DFT results

Task: estimate the r2SCAN+rVV10//rev-vdW-DF2 result for the reaction Ru(tmm)(CO)3* → Ru(tmm)(CO)2* + CO* on Ru(10-15) (tmm: trimethylenemethane) (remark: the same calculation in rev-vdW-DF2 missed its lab check; an earlier saddle may be higher; it probably has a faster way to split; the saddle is mainly another motion than the bond's breaking).
Answer: activation energy from the adsorbed reactant 0.13 eV and ETS − E(gas-phase reactant) -5.29 eV

Task: estimate the optB88-vdW//rev-vdW-DF2 result for the elementary step Ti(CH2)(CH3)(ad) → Ti(CH3)(ad) + CH2(ad) on TiSi(210) terminated by Si atoms (axis order b < c < a) (remark: the same calculation in rev-vdW-DF2 missed its lab check).
Answer: activation energy from the adsorbed reactant 0.77 eV

Task: estimate the rev-vdW-DF2 result for CH3C(C)O* dissociation to CH2C(C)O* + H* at the (110) surface of molybdenum (remark: this method missed its lab check).
Answer: activation energy from the adsorbed reactant 0.56 eV

Q: What does rev-vdW-DF2 give for SiI2CH3* dissociation to SiICH3* + I* at the (111) surface of copper (remark: this method missed its lab check; the saddle is mainly another motion than the bond's breaking; further bonds break past the saddle; the top lies below the separated reactants or products)?
A: The activation energy from the adsorbed reactant is 0.29 eV.

Task: estimate the rev-vdW-DF2 result for the breakup of surface-bound CH3CCH into surface-bound CH3CC and H fragments on (021)-oriented, Si-terminated C49 TiSi2 (crystal axes chosen so that a < c < b) (remark: this method missed its lab check).
Answer: activation energy from the adsorbed reactant 0.46 eV and ETS − E(gas-phase reactant) -1.78 eV

Task: estimate the rev-vdW-DF2 result for SiHCl3_ads → SiCl3_ads + H_ads on silicon-terminated Mo3Si(110) (remark: this method missed its lab check; the saddle is mainly another motion than the bond's breaking; the top lies below the separated reactants or products).
Answer: activation energy from the adsorbed reactant -0.01 eV and ETS − E(gas-phase reactant) -0.49 eV

Task: estimate the rev-vdW-DF2 result for the reaction CHCHC* → CCHC* + H* on Al-terminated Al3Ta(110) (remark: this method missed its lab check; a much lower path may exist).
Answer: activation energy from the adsorbed reactant 1.34 eV

Task: estimate the RPBE//rev-vdW-DF2 result for the reaction (Cp)* → cyclo[CCHCHCHCH]* + H* on Ni/Si-terminated NiSi(111).
Answer: activation energy from the adsorbed reactant 1.78 eV

Task: estimate the r2SCAN+rVV10//rev-vdW-DF2 result for the reaction Cu(acac)2* → Cu(acac)* + acac* on Al-terminated θ-CuAl2(001) precovered with 21.9 Cu per nm² (1.83 nm² cell, acac: acetylacetonate) (remark: the same calculation in rev-vdW-DF2 missed its lab check on clean surfaces' barriers; the surface itself rearranges; the layer rearranges into a lower form than its reference; an adsorbed state may be short-lived; it may split as it lands; the barrier may be far too high, as the path may not begin at the reactant's lowest pose; counts from the reactant's rearranged layer; the layer is metastable).
Answer: activation energy from the adsorbed reactant 0.62 eV

Q: What does optB88-vdW//rev-vdW-DF2 give for the bond-breaking step that turns adsorbed CH3C(CH3)NC(CH3)N into adsorbed CH3C(CH2)NC(CH3)N plus hydrogen adatom on Al/Ni-terminated NiAl(110) (remark: the same calculation in rev-vdW-DF2 missed its lab check)?
A: The activation energy from the adsorbed reactant is 0.70 eV.

Q: What does rev-vdW-DF2 give for the reaction Mo(N(CH3)2)3* → Mo(N(CH3)2)2* + N(CH3)2* on Si-terminated hexagonal MoSi2(10-11) (remark: this method missed its lab check; the saddle has no imaginary mode on a rigid slab)?
A: The activation energy from the adsorbed reactant is 0.07 eV.

Task: estimate the r2SCAN+rVV10//rev-vdW-DF2 result for AlH(CH3)F* → AlHF* + CH3* on Al-terminated RuAl(100) (remark: the same calculation in rev-vdW-DF2 missed its lab check).
Answer: activation energy from the adsorbed reactant 1.60 eV and ETS − E(gas-phase reactant) -1.04 eV

Task: estimate the optB88-vdW//rev-vdW-DF2 result for SiH3N(CH3)2* → N(CH3)2* + SiH3* on Si-terminated NiSi2(111) (remark: the same calculation in rev-vdW-DF2 missed its lab check; only an estimate, as no saddle converged).
Answer: activation energy from the adsorbed reactant 0.45 eV and ETS − E(gas-phase reactant) -0.52 eV

Task: estimate the rev-vdW-DF2 result for the H-elimination step cyclo[CCCH2CHCHCCHCH]* → cyclo[CCCH2CHCCCHCH]* + H* on an IrAl(110) slab with Al/Ir termination (remark: this method missed its lab check).
Answer: activation energy from the adsorbed reactant 1.09 eV

Task: estimate the r2SCAN+rVV10//rev-vdW-DF2 result for the Ir(PF3)2* fragmentation step giving Ir(PF3)* + PF3* on an Ir(111) slab (remark: the same calculation in rev-vdW-DF2 missed its lab check; the saddle has no imaginary mode on a rigid slab).
Answer: activation energy from the adsorbed reactant 0.38 eV

Task: estimate the optB88-vdW//rev-vdW-DF2 result for the reaction CH3C(C)(CH3)NH2* → CH3C(C)CH3* + NH2* on Ni(111) (remark: the same calculation in rev-vdW-DF2 missed its lab check).
Answer: activation energy from the adsorbed reactant 1.06 eV

Q: What does rev-vdW-DF2 give for *Mo(NH)F5 → *Mo(HF)NF4 on β-Mo2N(001) (Mo/N termination) (remark: this method missed its lab check; a lower path, on which other bonds change too, may exist)?
A: The activation energy from the adsorbed reactant is 1.26 eV.

Q: What does optB88-vdW//rev-vdW-DF2 give for the reaction Ru(cyclo[CH2CHCHCHCHCH])* → Ru* + cyclo[CH2CHCHCHCHCH]* on Ru/Si-terminated CsCl-type RuSi(110) (remark: the same calculation in rev-vdW-DF2 missed its lab check; a much lower path may exist; DFT didn't follow the whole path)?
A: The activation energy from the adsorbed reactant is 1.77 eV.

Task: estimate the optB88-vdW//rev-vdW-DF2 result for the reaction cyclo[CH2CH2CH2CHCHCH]* → chd* + H* on N/Ti-terminated TiN(100) (chd: 1,3-cyclohexadiene) (remark: the same calculation in rev-vdW-DF2 missed its lab check).
Answer: activation energy from the adsorbed reactant 1.24 eV

Task: estimate the r2SCAN+rVV10//rev-vdW-DF2 result for CH2OH_ads → CHOH_ads + H_ads on aluminum-terminated Al3Ti(110) (remark: the same calculation in rev-vdW-DF2 missed its lab check).
Answer: activation energy from the adsorbed reactant 1.08 eV

Q: What does rev-vdW-DF2 give for *WOI4 → *WI4 + *O on t-WSi2(112) (tetragonal phase, Si-terminated) (remark: this method missed its lab check; the surface itself rearranges; only an estimate, as no saddle converged)?
A: The activation energy from the adsorbed reactant is 0.82 eV and the ETS − E(gas-phase reactant) is -2.85 eV.

Q: What does r2SCAN+rVV10//rev-vdW-DF2 give for SiI3_ads → SiI2_ads + I_ads on silicon-terminated TaSi2(10-12) (remark: the same calculation in rev-vdW-DF2 missed its lab check)?
A: The activation energy from the adsorbed reactant is 0.07 eV.

Q: What does optB88-vdW//rev-vdW-DF2 give for CHCHC* → CCHC* + H* on Rh(111) precovered with 2.0 CN/nm² (supercell area of 1.01 nm²) (remark: the same calculation in rev-vdW-DF2 missed its lab check on clean surfaces' barriers)?
A: The activation energy from the adsorbed reactant is 0.90 eV, the reverse activation barrier from the separately adsorbed products is 0.46 eV and the ETS(covered) − ETS(clean), both relative to the gas phase is 0.04 eV.

Task: estimate the RPBE//rev-vdW-DF2 result for the reaction Si2H6* → 2 SiH3* on Ni-terminated δ-Ni2Si(100) (axes b < a < c) (remark: an earlier saddle may be higher; it probably has a faster way to split).
Answer: activation energy from the adsorbed reactant 0.83 eV and ETS − E(gas-phase reactant) -1.23 eV

Task: estimate the optB88-vdW//rev-vdW-DF2 result for CH3CH2C(ads) → CH3CHC(ads) + H(ads) on Al-terminated γ-TiAl(110) (remark: the same calculation in rev-vdW-DF2 missed its lab check).
Answer: activation energy from the adsorbed reactant 0.98 eV

Q: What does RPBE//rev-vdW-DF2 give for the reaction CH2CH* → C2H2* + H* on N-terminated ε-TaN(10-11) (remark: the barrier may be too low, as DFT didn't follow the whole path)?
A: The activation energy from the adsorbed reactant is 0.32 eV.

Task: estimate the RPBE//rev-vdW-DF2 result for breakdown of Rh(CH2CHCH2)(CO) already adsorbed on Al/Rh-terminated RhAl(110) into Rh(CH2CHCH2)* and CO*.
Answer: activation energy from the adsorbed reactant 0.92 eV

Q: What does RPBE//rev-vdW-DF2 give for CH3CH(CH3)NCHCH3_ads → CH3CH(CH3)NCCH3_ads + H_ads on silicon-terminated CoSi2(111) (remark: the barrier may be too low, as DFT didn't follow the whole path; the reactant is unbound in this method, so this means little)?
A: The activation energy from the adsorbed reactant is 0.38 eV.

Task: estimate the r2SCAN+rVV10//rev-vdW-DF2 result for the reaction Rh(Me-amd)* → Rh* + Me-amd* on Si-terminated MnP-type RhSi(011) (axes b < a < c) (Me-amd: N,N'-dimethylacetamidinate) (remark: the same calculation in rev-vdW-DF2 missed its lab check).
Answer: activation energy from the adsorbed reactant 0.75 eV

Q: What does r2SCAN+rVV10//rev-vdW-DF2 give for the reaction Co(PF2)(PF3)* → Co(PF3)* + PF2* on Al/Co-terminated CoAl(110) (remark: the same calculation in rev-vdW-DF2 missed its lab check; the energy of spin polarization is rev-vdW-DF2's; may be too high, as its change with spin is borrowed; an earlier saddle may be higher; the slab's lower magnetic state isn't used)?
A: The activation energy from the adsorbed reactant is 0.78 eV.